| Crystal | Space group | Case | Functional | Remark | Result |
|---|---|---|---|---|---|
| Ca2Pt6Si3 | P31m | neutral Si-on-Pt antisite (10-fold site), 33-atom cell | r2SCAN | - | density of states N(E) averaged over approximately E_F ± 0.4 eV 0.399 states/eV per atom |
| Ru2Rh2NiAl5 | P4mm | - | r2SCAN | - | cell parameter a 2.978 Å; cell parameter along the c axis 14.60 Å; calculated density 7.713 g/cm³; mean distance to the closest neighbouring atom 2.543 Å; smallest interatomic separation 2.510 Å |
| Y4As3Sb | No. 65 | germanium-for-antimony substitution (GeSb), 1/4 substitution | r2SCAN | - | density of states N(E) averaged over approximately E_F ± 0.4 eV 0.181 states/eV per atom |
| Si2SSe3 | No. 8 | tellurium-for-selenium substitution (TeSe) (site 1 of 3), 1/24 substitution | HSE06+D3 | - | calculated max. energy gap near E_F 3.020 eV; calculated energy gap between occupied and unoccupied states 3.020 eV |
| MgCu2SiS4 | Pmn21 | Pt substituting for Cu, 12.5% Pt | PBEsol | - | net magnetic moment of the simulation cell (spin only) 1 μ_B; highest spin moment of any atom 0.269 μ_B |
| hexagonal WC | No. 187 | - | LDA | - | density of states N(E) averaged over approximately E_F ± 0.4 eV 0.168 states/eV per atom |
| Zr5CaN6 | - | (010)-oriented slab, t_film ≈ 15 Å, surface ∥ parent {110}_cubic | LDA | - | vacuum work function 3.28 eV |
| Fe2Ge | - | (10-10)-oriented slab, about 11 Å thick, with cobalt in place of the outermost iron | PBEsol | - | calculated band-gap energy 0.00 eV |
| Ag5Sc4Mg | No. 123 | - | PBEsol | - | K_0 86 GPa |
| SnPt2S4Se2 | P3m1 | Ge substituting for Sn, 1 in 4 | rVV10 | - | calculated energy gap between occupied and unoccupied states 0.000 eV |
| InMoO4 | No. 65 | (010) facet, 6.8 Å thick layer | PBEsol+U+SOC | - | ionization energy 5.84 eV |
| ZrTiNi2Ge2 | R3m | (11-20) surface, 4.0 Å film | N12 | doubtful: it includes the strain energy of another functional's geometry | specific surface energy 2.05 J/m2 |
| Sn6Al2Zn8SrBa3 | No. 42 | - | HSE06 | - | calculated band-gap energy 0.00 eV |
| Ag2ZnGeTe4 | I-4 | - | r2SCAN | - | cell parameter a 6.360 Å; cell parameter along the c axis 12.08 Å |
| NiIrSi4 | No. 166 | (11-20) facet, 5.9 Å thick layer | PBEsol | - | vacuum work function 4.92 eV |
| NbHf4C5 | No. 87 | (100) facet, 10.8 Å thick layer | HSE06 | doubtful | vacuum work function 3.64 eV |
| Ga4Ir4Sr3 | No. 121 | tin-for-gallium substitution (SnGa), 1/12 substitution | HSE06 | - | energy of substitution 0.19 eV |
| MoHf5Si4 | No. 83 | neutral interstitial molybdenum (Mo_{i}), 30-atom host supercell, chemical potentials taken from the elemental phases | optB88-vdW | doubtful: it includes the strain energy of another functional's geometry | formation enthalpy 4.44 eV |
| Sn2InTe3 | No. 164 | (11-20) facet, 8.8 Å thick layer | MS1 | - | ionization energy 4.44 eV |
| Bi2MgSr2 | No. 36 | (110) facet, 4.7 Å thick layer | PBEsol | - | specific surface energy 0.61 J/m2 |
| Fe4TaHf3 | No. 123 | (110) facet, 4.3 Å thick layer | r2SCAN | - | vacuum work function 4.07 eV |
| VAuAg2Te4 | No. 111 | - | PBEsol | - | onset of the high-absorption region (α ≥ 10/μm) 1.169 eV; reflectance (589 nm) 33.76 %; index of refraction n for 589 nm light 2.419; imaginary part of the refractive index at 589 nm 1.708; index of refraction n for 193 nm light 2.028; imaginary part of the refractive index at 193 nm 2.021 |
| Cs2BaI4 | C2/m | (100) surface, 13.4 Å film | LAK | - | ionization energy 5.82 eV |
| ZnMg2N2 | No. 139 | (110) facet, 8.8 Å thick layer | HSE06 | - | mean distance to the closest neighbouring atom 1.955 Å; film thickness (nucleus to nucleus) 7.103 Å; smallest interatomic separation 1.834 Å |